We ran r2SCAN on NaYS2 (space group C2/m) and found that its incompressibility is 56 GPa.